Simulation summary

r2SCAN on HSE06 geometries run on monoclinic hafnium oxide, (C_O + Mg_Hf) complex, charge 0, spin 1, on the O site with 3 Hf at a mean 2.08 Å, about C1 symmetry, nucleus: Hf with 6 O at 2.03 to 2.28 Å and 1 C at 2.47 Å, 2.47 Å from the atom with the most spin (remark: the ground state is unsure; the isotropic part lacks core polarization) finished: isotropic ¹⁷⁷Hf hyperfine coupling a = 45.0 MHz, axial ¹⁷⁷Hf hyperfine coupling b (A∥ = a + 2b) = 4.38 MHz
DD-PBE0 on HSE06 geometries run on HfSiO4 (I41/amd), Sb on Hf's site, charge 0, spin 1/2, about D2d symmetry, nucleus: Hf with 8 O at 2.11 to 2.26 Å, 6.59 Å from the atom with the most spin, mean of 4 alike (remark: this charge is never the stable one; the isotropic part lacks core polarization) finished: isotropic ¹⁷⁷Hf hyperfine coupling a = 3.02 MHz, axial ¹⁷⁷Hf hyperfine coupling b (A∥ = a + 2b) = 0.22 MHz
HSE run on HZO (Pc, monoclinic), (La_Zr + W_Hf) complex, polar orthorhombic phase, Hf and Zr in alternate (001) planes, charge -1, spin 1, about C1 symmetry, nucleus: Hf with 7 O at 2.02 to 2.26 Å, 3.47 Å from the atom with the most spin (remark: hardly checked against measurements for such a metal; the isotropic part lacks core polarization) finished: isotropic ¹⁷⁷Hf hyperfine coupling a = 5.48 MHz, axial ¹⁷⁷Hf hyperfine coupling b (A∥ = a + 2b) = 0.26 MHz